1. Si(100)-(2×1), with one Cl on each dimer atom, etch step (*Si)SiCl3 → *SiCl + SiCl2(g) (SiCl2 leaving; once the site has reacted with 2 Cl2), 1.18 nm² cell: transition-state theory on ωB97M-V//r2SCAN+rVV10 (remark: r2SCAN+rVV10 missed its lab check on barriers; includes the strain of a crowded layer) log10 k for crossing the barrier at 25 °C (k in s⁻¹) -2.7, log10 k for crossing the barrier at 250 °C (k in s⁻¹) 4.0, log10 k for crossing the barrier at 600 °C (k in s⁻¹) 7.6
2. alpha-cristobalite SiO2 (101) surface, single silanol coverage 4.9 /nm², reaction O-Ru(C5H5)* + H2O → O-Ru(OH)* + CpH (co-reactant's ligand exchange; following O-H* + RuCp2 → O-Ru(C5H5)* + CpH; the grafted Ru is bonded to one O and one OH of the surface), in-plane supercell area 1.63 nm²: transition-state theory on HSE06-D3(BJ)//r2SCAN+rVV10 (remark: r2SCAN+rVV10 missed its lab check on barriers; a lower path may exist; a spin crossing wasn't calculated; the products lie above the transition state) log10 k (s⁻¹) for barrier crossing from the adsorbed state, 400 °C 0.9
3. H-covered Si(001)-2×1, with its top two layers of Ge, reaction H* + H* → H2(g) (recombinative desorption) at the two atoms of one dimer (Ge-H and Ge-H), in-plane supercell area 2.36 nm²: transition-state theory on HSE06-D3(BJ)//r2SCAN+rVV10 with a ωB97M-V cluster correction (remark: r2SCAN+rVV10 missed its lab check on barriers; a higher saddle may lie on the way; a lower path may exist; other bonds change too; the surface rearranged as it relaxed) log10 k (k in s⁻¹) at 400 °C -4.7, log10 k (k in s⁻¹) at 600 °C -0.5, log10 k (k in s⁻¹) at 800 °C 2.2, log10 k (k in s⁻¹) at 1000 °C 4.0